Within optB88-vdW//r2SCAN+rVV10, the reaction Ta(NtBu)(NMe2)3 → Ta(NtBu)(NMe2)2* + NMe2* (Ta(NtBu)(NMe2)3 = (tert-butylimido)tris(dimethylamido)tantalum) at a full inhibitor layer of (dimethylamino)trimethylsilane (bound by SiMe3(NMe2) → SiC5H14N* + ½ H2; 2.0 per nm²) on clean (110) surface of tungsten (1.48 nm² cell) (remark: not checked against measurements; the inhibitors move aside, over an unknown barrier) is found to have a transition-state energy (relative to the separated reactants) of 1.79 eV, an activation barrier (from the adsorbed state) of 2.76 eV, a shift of the transition-state energy by the inhibitor (inhibited less uninhibited surface, each at its best site) of 5.50 eV and a reaction energy (from the separated reactants to the adsorbed products) of 1.34 eV.
monoclinic (P21/c) HfO2 with La on 6.25% and Gd on 6.25% of cation sites and compensating vacancies on 3.12% of O sites (stress-free, one quasi-random Hf28La2Gd2O62 cell) was studied in r2SCAN meta-GGA (remark: not checked against measurements), where its energy relative to the polar Pca21 phase equals -24.7 meV per formula unit.